DFT results

Within HSE, interstitial H in amorphous In-Ga-Zn oxide (In:Ga:Zn = 2:3:1) (remark: a learned potential made the glass; not checked against measurements; some of its traps are shallow in r2SCAN, and may ionise in a larger cell) is found to have a standard deviation among sites of the energy of the hydroxyl form with two neighbouring trapped electrons minus that of the hydride form in the -1 charge state of 0.39 eV.
A Zn atom (neighbours O at 1.84, 1.87 and 1.98 Å; nearest metal Zn at 2.87 Å; 2.41 Å from the defect) at an O vacancy (charge +2; the missing O was bonded to 2 In, 1 Ga and 1 Zn; nearest metals In at 2.1 Å, Zn at 2.4 Å, Ga at 2.4 Å, In at 2.7 Å and In at 3.5 Å) in amorphous phase of In-Ga-Zn-O with 2:1:1 cation stoichiometry was studied in r²SCAN (remark: such values missed their lab check; a learned potential made the glass; the structure isn't a minimum in HSE06), where its ⁶⁷Zn C_Q equals 52.8 MHz and its electric field gradient asymmetry parameter equals 0.43.
HfCl4 adsorbed on a bare InAs(110) slab (associative (non-dissociative) adsorption at 0.64 nm⁻²) was studied in r2SCAN+rVV10, where its shortest bond from adsorbate Cl to surface In equals 2.72 Å, its shortest bond from adsorbate Hf to surface As equals 2.69 Å and its largest change in Hf–Cl bond distance upon adsorption equals 0.193 Å.
An In atom (bonded to 6 O; 3.98 Å from the defect) at an O vacancy holding two H (charge 0; as two H on metals; the missing O was bonded to 1 In and 2 Ga; nearest metals Ga at 1.9 Å, Ga at 2.0 Å, In at 2.2 Å, In at 3.5 Å and Ga at 3.7 Å) in amorphous In-Ga oxide (In:Ga = 1:1) was studied in HSE06 on r2SCAN geometries (remark: such values missed their lab check, which had only other elements; a learned potential made the glass), where its C_Q(¹¹⁵In) equals -232 MHz.